Calculated properties

Q: What does ωB97M-V/SMD//B3LYP-D4 give for Si–O bond cleavage in the low-k organosilicate cluster model Si(CH3)2(OH)–OSi(OH)3 by HF with HCl in aqueous solution (3 additional explicit water molecules, 1 M preassociated etchant, associative pathway) (remark: this method missed its lab check; the change with temperature is unreliable)?
A: The Gibbs energy barrier at 80 °C (largest rise from the reactants or any minimum reached first) is 64.3 kJ/mol and the log10 of the Eyring rate per bond in s⁻¹ (80 °C, 1 mol/L of preassociated etchant) is 3.4.